An In atom (bonded to 5 O; 3.53 Å from the defect) at an O vacancy (charge 0; the missing O was bonded to 2 In and 2 Zn; nearest metals In at 1.4 Å, Zn at 2.0 Å, Zn at 2.0 Å, Zn at 3.3 Å and Ga at 3.3 Å) in amorphous InGaZnO4 (cooled at 270 K/ps) was studied in LAK on r2SCAN geometries (remark: such values missed their lab check, which had only other elements; a learned potential made the glass; the structure isn't a minimum in HSE06; includes a lasting rearrangement of the glass), where its QCC C_Q for In-115 equals -173 MHz.